Simulation summary

When interstitial N paired with N-site S in wurtzite AlN is calculated with r²SCAN (remark: the host may rearrange around S_N–N_i(-2)), the E(0/-2) - E_VBM is 3.93 eV.

When a neutral vacancy on the Si sublattice in Ag₂CdSiSeS₃ (space group Cm) (Si-rich limit) is calculated with r²SCAN, the formation energy E_f is 4.77 eV.

When a Cd antisite on the Cu site in CuCdGaS₃ (space group Cm) (under the most favorable growth conditions for the defect) is calculated with r2SCAN with HSE06 band edges, the formation energy with the Fermi level at midgap is 0.15 eV.

We ran r2SCAN+rVV10 on a (110)-oriented surface of AgCd₂AlSe₄ (space group I-42m) (terminated by Se over 2 Cd, from the bulk band edges) and found that its electron affinity (EA) is 4.71 eV.

When the (001) surface of Rb2PaF7 (space group C2/c) (ending in F over F and Rb) is calculated with r²SCAN, the surface energy σ is 0.26 J/m2.

When a vacancy on the Ba sublattice in cotunnite-type BaF₂ is calculated with r2SCAN with HSE06 band edges, the ZPL of the conduction-band-to-defect transition (initial charge state -1) is 6.53 eV, the Franck–Condon relaxation energy on electron trapping by the -1 charge state is 1.85 eV, the average phonon energy ⟨ħω⟩ for electron trapping at a defect of charge -1 is 24 meV, the Huang–Rhys factor (lower bound) for electron capture in the -1 charge state is 76.1, the classical barrier height Eb for radiationless electron capture at defect charge -1 is 2.95 eV and the emission peak energy for radiative electron capture in charge state -1 is 4.67 eV.

We ran r²SCAN on a (001)-oriented surface of AgCu₂MnSe₄ (space group I-42m) (terminated by half a layer of Cu over 2 Se) and found that its outward displacement of the outermost Cu atoms relative to the slab centre is -2.69 Å.

When a vacancy on the W sublattice in Ag₂W₂O₇ (space group P-1) (site multiplicity 2, Wyckoff letter i, coordinates 0.23, 0.25, 0.72) is calculated with r2SCAN with HSE06 band edges, the E(-1/-2) - E_VBM is 0.74 eV, the E_CBM - E(-1/-2) is 2.12 eV, the E(-2/-3) - E_VBM is 2.51 eV, the E_CBM - E(-2/-3) is 0.34 eV, the E(-5/-6) - E_VBM is 2.69 eV and the E_CBM - E(-5/-6) is 0.17 eV.

We ran r²SCAN on the (010) surface of Na2In (space group C2221) (ending in 2 In over Na) and found that its work function φ is 2.97 eV.

When Al-site Mg in α-ZnAl₂S₄ is calculated with r2SCAN with HSE06 band edges (remark: further charges may be stable), the ZPL of the conduction-band-to-defect transition (initial charge state 0) is 3.00 eV.

When a (101)-oriented surface of FeAl₃ (space group P4₂/mnm) (terminated by Fe over Al, from the bulk band edges) is calculated with r²SCAN, the electron affinity (EA) is 4.66 eV.

When a (001)-oriented surface of Sn₂GeF₈ (space group C2/m) (terminated by Sn over F, from the bulk band edges) is calculated with r2SCAN+rVV10, the electron affinity (EA) is 2.51 eV.